We ran rev-vdW-DF2 on 1T-zirconium(IV) telluride (No. 164) and found that its volume is 29.8 Å³ per atom.
When ordered UGe<sub>1.5</sub>Si<sub>1.5</sub> (No. 47) is calculated with r2SCAN, the maximum magnetic moment on an individual atom is 1.39 Bohr magnetons, the net magnetization is 0.00 T, the magnitude of the spin polarization at the Fermi level is 0.00 % and the energy change from FM to the most stable non-FM ordering is -71 meV per magnetic atom.
We ran r2SCAN on Sn<sub>2</sub>Sc<sub>6</sub>O (No. 225) and found that its volume is 20.0 Å³ per atom.
When AuMg<sub>11</sub>Ba (No. 12) is calculated with r2SCAN, the width of the spectral range with hyperbolic behavior is 0.00 eV, the C*<sub>ab</sub> is 0.7, the L* is 91, the color coordinate a* is 0.00, the b* is 1 and the lowest plasma energy ħω_p over all polarisations is 3.83 eV.
We ran r²SCAN+rVV10 on SnMgNa<sub>2</sub>Te<sub>4</sub> (No. 5) and found that its calculated Kane energy at the minimum direct band gap is 1.12 eV.
When the (13-3) surface of HgCd2Te3 (Cc) is calculated with r2SCAN, the surface energy per unit area is 0.23 J m⁻².
When InSiSe<sub>3</sub> (No. 162) is calculated with AMSET without the carriers' screening of phonons (r²SCAN's bands fitted to HSE06's, with spin-orbit coupling), the AMSET electron drift mobility at T = 600 K is 119 cm²/Vs, the AMSET power factor at 600 K and optimal electron doping is 4.7 μW/(cm K²), the AMSET thermopower at n = 10¹⁹ cm⁻³ and T = 600 K is -170 μV K⁻¹, the maximum figure of merit zT under electron doping at 600 K using an assumed lattice thermal conductivity is 0.22, the μ<sub>e</sub> (AMSET, 600 K, second-best axis) is 128 cm²/Vs and the polar optical phonon scattering rate of electrons in the pure crystal at 600 K is 84.5 per ps.
We ran r2SCAN on the (140) surface of bridgmanite (MgSiO3) (Pnma) and found that its surface energy per unit area is 1.16 J m⁻².
We ran Boltzmann equation in r²SCAN on Sc<sub>3</sub>LaTe<sub>6</sub> (No. 5) (temperature: 300) and found that its BTE-calculated mean phonon thermal conductivity κ<sub>ph</sub> at 300 K using the r²SCAN functional is 1.60 W/m·K, its minimum over directions of the r2SCAN lattice thermal conductivity (LTC) at 300 K is 1.05 W/m·K, its lattice thermal conductivity anisotropy ratio κ<sub>max</sub>/κ<sub>min</sub> at 300 K (BTE, r2SCAN) is 1.84, its mean fractional phonon linewidth at T = 300 K from r²SCAN Boltzmann transport calculations is 3.37 % and its fraction of the phonon thermal conductivity carried by interband tunneling at 300 K (r2SCAN BTE) is 10.91 %.
In experiments on CdTe (F-43m), the thermal conductivity is 0.06 W/(cm K), or 6 W/(m K) (zincblende). When zinc-blende cadmium(II) telluride (temperature: 300) is calculated with Boltzmann equation in r²SCAN+rVV10, the BTE-calculated mean phonon thermal conductivity κ<sub>ph</sub> at 300 K using the r²SCAN functional is 5.58 W/m·K, the smallest principal value of the lattice thermal conductivity tensor at 300 K from the Boltzmann transport equation with r²SCAN is 5.58 W/m·K, the lattice thermal conductivity anisotropy ratio κ<sub>max</sub>/κ<sub>min</sub> at 300 K (BTE, r2SCAN) is 1.00, the mean fractional phonon linewidth at T = 300 K from r²SCAN Boltzmann transport calculations is 2.70 % and the fraction of the phonon thermal conductivity carried by interband tunneling at 300 K (r2SCAN BTE) is 1.59 %.
We ran r²SCAN+rVV10 on ScGeTe<sub>4</sub> (No. 36) and found that its formation enthalpy is -0.57 eV/atom.
When Zn3BeTe4 (I-42m) (temperature: 300) is calculated with Boltzmann equation in r²SCAN+rVV10, the isotropically averaged lattice contribution to the thermal conductivity at 300 K (vdW-corrected r2SCAN) is 15.8 W/m·K, the smallest principal value of the lattice thermal conductivity tensor at 300 K from the Boltzmann transport equation with r²SCAN is 15.11 W/m·K, the lattice thermal conductivity anisotropy ratio κ<sub>max</sub>/κ<sub>min</sub> at 300 K (BTE, r2SCAN) is 1.07, the mean fractional phonon linewidth at T = 300 K from r²SCAN Boltzmann transport calculations is 0.69 % and the fraction of the phonon thermal conductivity carried by interband tunneling at 300 K (r2SCAN BTE) is 0.57 %.
We ran DD-r²SCANH with spin-orbit coupling on ScBO<sub>2</sub>Se (No. 36) and found that its calculated band-gap energy is 3.16 eV.
When foordite (tin niobate) is calculated with Boltzmann equation in r²SCAN, the fraction of the phonon thermal conductivity carried by interband tunneling at 300 K (r2SCAN BTE) is 23.63 %, the mean fractional phonon linewidth at T = 300 K from r²SCAN Boltzmann transport calculations is 4.24 % and the mean phonon thermal conductivity at 300 K calculated with the r2SCAN functional is 2.48 W/m·K.
We ran r2SCAN on GaPtLi<sub>2</sub> (No. 216) and found that its formation enthalpy is -0.69 eV/atom.
We ran HSE06 with spin-orbit coupling where it matters, at 300 K on AgZn2GaS4 (I-42m) and found that its HSE06 electron DOS mass is 0.20 mₑ.
When FeMn<sub>7</sub> (No. 225) is calculated with r2SCAN, the maximum magnetic moment on an individual atom is 3.84 Bohr magnetons, the net magnetization is 1.19 T, the magnitude of the spin polarization at the Fermi level is 84 % and the energy change from FM to the most stable non-FM ordering is -178 meV per magnetic atom.
We ran r2SCAN on a (1 1 0) slab of InBe<sub>2</sub>SbN<sub>4</sub> (No. 31) and found that its surface energy per unit area is 1.14 J m⁻².
When Sn<sub>2</sub>ZnBeAs<sub>4</sub> (No. 121) is calculated with r²SCAN+rVV10, the r2SCAN phonon thermal conductivity in the a direction at 300 K from Boltzmann transport theory is 21.88 W/m·K, the κ<sub>lat</sub>,b (300 K, BTE, r2SCAN) is 21.88 W/m·K, the κ<sub>ph</sub> ∥ c (300 K, BTE, r2SCAN) is 17.68 W/m·K, the phonon MFP at 50% of cumulative κ<sub>L</sub> at 300 K from the Boltzmann transport equation with r2SCAN is 216.5 nm, the mean κ<sub>lat</sub> at 300 K with no phonon–isotope scattering (r2SCAN phonon BTE) is 21.58 W/m·K and the four-phonon (4ph) share of scattering among the phonons responsible for heat transport at 300 K from the Peierls–Boltzmann equation in r2SCAN is 10.0 %.
When AgMg2InS4 (Pmn21) (temperature: 600, bands: hse06, carriers: electrons, doping: 19) is calculated with AMSET without the carriers' screening of phonons (r²SCAN's bands fitted to HSE06's, with spin-orbit coupling), the AMSET thermopower at n = 10¹⁹ cm⁻³ and T = 600 K is -212 μV K⁻¹, the AMSET power factor at 600 K and optimal electron doping is 3.2 μW/(cm K²), the peak n-type thermoelectric power factor S²σ at 600 K along the most favorable axis, from AMSET is 3.3 μW/(cm K²), the best-to-worst-axis S²σ ratio at 600 K from AMSET, at the electron concentration that maximizes the best-axis S²σ is 1.1 and the maximum figure of merit zT under electron doping at 600 K using an assumed lattice thermal conductivity is 0.16.
When the (301) surface of MnAu4 (I4/m) is calculated with r2SCAN, the E<sub>vac</sub> − E<sub>F</sub> is 4.66 eV.
We ran r2SCAN on Gd<sub>4</sub>NaS<sub>5</sub> (No. 166) and found that its volume is 22.3 Å³ per atom.
We ran r2SCAN on Nb<sub>2</sub>TiC<sub>3</sub> (No. 164) and found that its magnetization M is 0.00 Bohr magnetons per atom.
When α-stannous tungstate (gap: own, wavelength: 589, thickness: 500) is calculated with r2SCAN, the calculated blueshift of the optical absorption onset from the electronic band gap is 0.12 eV, the calculated Kane energy at the minimum direct band gap is 0.03 eV, the 589 nm refractive index is 2.72 and the refractive-index anisotropy at 589 nm is 0.324.